InGaZnO4 (R3m) containing 3.1×10²¹ cm⁻³ of Si_Ga defects (25% of Ga sites), non-SOC calculation, crystal with distinct Ga and Zn layers, ordered array of charge-neutral dopants, undoped lattice constants from r2SCAN by DFT (r2SCAN) (remark: not checked against measurements) → dopant scattering potential for electrons (rms matrix element times cell volume, between states 1.12 Å⁻¹ apart and 2.69 eV from the band edge) 40 eV Å³
InGaZnO4 (R3m) containing 3.1×10²¹ cm⁻³ of Y_Ga defects (25% of Ga sites), non-SOC calculation, crystal with distinct Ga and Zn layers, ordered array of charge-neutral dopants, undoped lattice constants from r2SCAN by HSE06 on r2SCAN geometries (remark: not checked against measurements) → dopant scattering potential for electrons (rms matrix element times cell volume, between states 1.12 Å⁻¹ apart and 2.69 eV from the band edge) 80 eV Å³
F-43m InAs host with silicon incorporated at 3.12% of the indium lattice positions (5.6×10²⁰ cm⁻³), periodic impurity array (q = 0), undoped r2SCAN+rVV10 latt. params., w/o SOC by LAK on r2SCAN geometries (remark: not checked against measurements) → dopant scattering potential for electrons (rms matrix element times cell volume, between states 0.90 Å⁻¹ apart and 1.27 eV from the band edge) 220 eV Å³
hexagonal GaN (P63mc) in which O substitutes for 1.39% of the N (dopant concentration 6.1×10²⁰ cm⁻³), neutral dopants on a regular lattice, r2SCAN cell of the dopant-free crystal, SOC off by DFT (r2SCAN) (remark: not checked against measurements) → dopant scattering potential for electrons (rms matrix element times cell volume, between states 0.40 Å⁻¹ apart and 0.65 eV from the band edge) 150 eV Å³
ZnO:La (P63mc, [La] = 2.6×10²¹ cm⁻³, 6.25% of Zn sites), neutral dopants on a regular lattice, r2SCAN cell of the dopant-free crystal, SOC off by LAK on r2SCAN geometries (remark: not checked against measurements) → dopant scattering potential for electrons (rms matrix element times cell volume, between states 0.60 Å⁻¹ apart and 1.05 eV from the band edge) 55 eV Å³
hexagonal GaN (P63mc) in which Te substitutes for 1.39% of the N (dopant concentration 6.1×10²⁰ cm⁻³), neutral dopants on a regular lattice, r2SCAN cell of the dopant-free crystal, SOC off by LAK on r2SCAN geometries (remark: not checked against measurements) → dopant scattering potential for electrons (rms matrix element times cell volume, between states 0.40 Å⁻¹ apart and 0.65 eV from the band edge) 110 eV Å³
InP (F-43m) with Te on 3.12% of the P sites (6.1×10²⁰ cm⁻³), periodic array of neutral dopants, at the undoped r2SCAN+rVV10 lattice, no spin-orbit coupling by HSE06 on r2SCAN geometries (remark: not checked against measurements) → dopant scattering potential for electrons (rms matrix element times cell volume, between states 0.93 Å⁻¹ apart and 0.90 eV from the band edge) 60 eV Å³
InAs (F-43m) with 6.25% of the In atoms replaced by Sn (1.1×10²¹ cm⁻³), periodic impurity array (q = 0), undoped r2SCAN+rVV10 latt. params., w/o SOC by TASK on r2SCAN geometries (remark: not checked against measurements) → dopant scattering potential for electrons (rms matrix element times cell volume, between states 1.03 Å⁻¹ apart and 1.19 eV from the band edge) 100 eV Å³
Al-substituted beta-Ga2O3 (C2/m, Ga-site fraction 1.67%, dopant concentration 6.3×10²⁰ cm⁻³), uncharged dopants in a regular array, each next to 6 oxygen atoms, r2SCAN lattice as before doping, mirror-only site symmetry, SOC ignored by TASK on r2SCAN geometries (remark: not checked against measurements; another form is close in energy, and other methods may prefer it) → dopant scattering potential for electrons (rms matrix element times cell volume, between states 0.56 Å⁻¹ apart and 0.92 eV from the band edge) 37 eV Å³
In-substituted beta-Ga2O3 (C2/m, Ga-site fraction 1.67%, dopant concentration 6.3×10²⁰ cm⁻³), neutral impurity under periodic boundary conditions, site surrounded by 6 O, cell held at the undoped r2SCAN lattice, without spin-orbit coupling by DFT (r2SCAN) (remark: not checked against measurements) → dopant scattering potential for electrons (rms matrix element times cell volume, between states 0.56 Å⁻¹ apart and 0.92 eV from the band edge) 23 eV Å³
Ge (Fd-3m) with Sb on 0.781% of the Ge sites (3.4×10²⁰ cm⁻³), periodic array of neutral dopants, at the undoped r2SCAN lattice, no spin-orbit coupling, conduction band edge taken at L by LAK on r2SCAN geometries (remark: not checked against measurements) → dopant scattering potential for electrons (rms matrix element times cell volume, between states 0.96 Å⁻¹ apart and 0.02 eV from the band edge) 4 eV Å³
ZnO:B (P63mc, [B] = 1.2×10²¹ cm⁻³, 2.78% of Zn sites), neutral dopants on a regular lattice, r2SCAN cell of the dopant-free crystal, SOC off by DFT (r2SCAN) (remark: not checked against measurements) → dopant scattering potential for electrons (rms matrix element times cell volume, between states 0.60 Å⁻¹ apart and 1.05 eV from the band edge) 45 eV Å³
tetragonal SnO2 (P42/mnm) with 4.17% of the Sn atoms replaced by Hf (1.1×10²¹ cm⁻³), neutral dopants on a regular lattice, r2SCAN cell of the dopant-free crystal, SOC off by HSE06 on r2SCAN geometries (remark: not checked against measurements) → dopant scattering potential for electrons (rms matrix element times cell volume, between states 0.65 Å⁻¹ apart and 1.50 eV from the band edge) 66 eV Å³
InGaZnO4 (R3m) containing 1.4×10²¹ cm⁻³ of Ti_Zn defects (11.1% of Zn sites), non-SOC calculation, crystal with distinct Ga and Zn layers, ordered array of charge-neutral dopants, undoped lattice constants from r2SCAN by HSE06 on r2SCAN geometries (remark: not checked against measurements) → dopant scattering potential for electrons (rms matrix element times cell volume, between states 0.73 Å⁻¹ apart and 1.51 eV from the band edge) 19 eV Å³
InAs (F-43m) with S on 3.7% of the As sites (6.6×10²⁰ cm⁻³), periodic array of neutral dopants, at the undoped r2SCAN+rVV10 lattice, no spin-orbit coupling by TASK on r2SCAN geometries (remark: not checked against measurements) → dopant scattering potential for electrons (rms matrix element times cell volume, between states 0.60 Å⁻¹ apart and 1.21 eV from the band edge) 140 eV Å³
Si3Ge (space group P-4m2) in which Bi replaces 0.694% of the Si atoms (2.5×10²⁰ cm⁻³), ordered alloy, periodic array of neutral dopants, site beside 2 Si and 2 Ge, at the undoped r2SCAN lattice, site symmetry mm2, no spin-orbit coupling by DFT (r2SCAN) (remark: not checked against measurements; another form is close in energy, and other methods may prefer it) → dopant scattering potential for electrons (rms matrix element times cell volume, between states 0.38 Å⁻¹ apart and 0.18 eV from the band edge) 80 eV Å³